formula; method; remark; result
amorphous Al76Hf24 oxide; r²SCAN+rVV10; a learned potential made the glass; "mean Born charge (Al) 2.85 e; mean Born charge (Hf) 4.61 e; mean Born charge (O) -2.02 e"
non-crystalline Ti–Hf–Lu–O (21.2 at.% Ti, 8.2 at.% Hf, 4.8 at.% Lu and 65.9 at.% O); r²SCAN+rVV10; a learned potential made the glass; density 6.26 g/cm³
non-crystalline Si–Sr–Al–O–N (24.1 at.% Si, 16.7 at.% Sr, 3.1 at.% Al, 29.2 at.% O and 26.9 at.% N); DFT (r2SCAN); a learned potential made the glass; static dielectric constant 10.213
non-crystalline Sn–Hf–O (26.7 at.% Sn, 6.7 at.% Hf and 66.7 at.% O); r²SCAN+rVV10; a learned potential made the glass; "Cahill-Pohl minimum thermal conductivity at 300 K 0.96 W/(m K); Cahill-Pohl minimum thermal conductivity at high temperature 1.1 W/(m K); longitudinal speed of sound 5.14 km/s; transverse speed of sound 2.72 km/s"